Computed values

crystal  space group  system  functional  vacuum work function [eV]
GeTe₂  P-3m1, no. 164  (01-12)-oriented surface  r2SCAN+rVV10  5.16
NbPdGe  Pnma, no. 62  (112)-oriented surface  r2SCAN meta-GGA  4.69
Lu₃C₂Sb  P6₃/mmc, no. 194  (10-10)-oriented surface  r2SCAN meta-GGA  3.68
Sm2Ir2Ge  Immm  (112) surface  r2SCAN meta-GGA  3.41
Mg₇Pd₂Ga₂  C2/m, no. 12  (11-1)-oriented surface  r2SCAN meta-GGA  3.79
GdFeNi4  P-6m2  (11-20) surface  r2SCAN meta-GGA  4.06
Ba₂AlGe₂  Immm, no. 71  (110)-oriented surface  r2SCAN meta-GGA  1.90
Y₂RhZn  P2₁/m, no. 11  (100)-oriented surface  r2SCAN meta-GGA  2.89